formula  symmetry  case  method  remark  initial-state Mo 3d core-level binding-energy shift relative to the perfect crystal, averaged over 3 atoms 2.4 Å from the defect center [eV]  initial-state S 2p core-level binding-energy shift relative to the perfect crystal, averaged over 6 atoms 3.1 Å from the defect center [eV]  S 2p E<sub>B</sub>(defective) − E<sub>B</sub>(pristine) in the initial-state picture for an atom 3.2 Å from the defect centre [eV]  initial-state S 2p core-level binding-energy shift relative to the perfect crystal, averaged over 3 atoms 3.5 Å from the defect center [eV]  Mo 3d E<sub>B</sub>(defective) − E<sub>B</sub>(pristine) in the initial-state picture for an atom 4.0 Å from the defect centre [eV]
2H-MoS2  P63/mmc  N on S's site next to interstitial H, 2H polytype, at the measured lattice, charge 0  r2SCAN meta-GGA  such values missed their lab check, which had only other elements  0.06  -0.05  -0.05  0.03  -0.03